compound	case	method	remark	result
SiO2(101) (α-cristobalite, 4.9 single silanols/nm²)	reaction O-GaEt2* + N2O → O-GaEt(OEt)* + N2 (oxidant's insertion; following O-H* + GaEt3 → O-GaEt2* + C2H6; the grafted Ga is bonded to one O and one OH of the surface), lateral cell size 1.63 nm²	transition-state theory on HSE06-D3(BJ)//r2SCAN+rVV10 with a CCSD(T) cluster correction	not checked against measurements	log10 of the first-order rate constant in s⁻¹ for barrier crossing from the adsorbed state at 300 °C -4.2; log10 of the first-order rate constant in s⁻¹ for barrier crossing from the adsorbed state at 400 °C -1.7
otherwise clean Ge(001)-2×1 with an in-plane strain of +1.5%	reaction SiH2Cl* → SiH2* + Cl* (decomposition of an adsorbed fragment; the group's Cl moves to a surface Ge atom that is three or more bonds from its site, and its Si atom bonds to a surface Ge atom that is two bonds from its site) at the two atoms of one dimer (Ge-SiH2Cl and Ge-Cl), lateral cell area of 2.64 nm²	transition-state theory on r2SCAN+rVV10	this method missed its lab check on barriers; a state with two lone dangling bonds may have a lower, spin-polarized form; may be too high, as neighbouring dimers tilt alike at a saddle	log10 of the rate coefficient for crossing the barrier, in s⁻¹, at 300 °C 2.7; log10 of the rate coefficient for crossing the barrier, in s⁻¹, at 400 °C 4.1; log10 of the rate coefficient for crossing the barrier, in s⁻¹, at 500 °C 5.1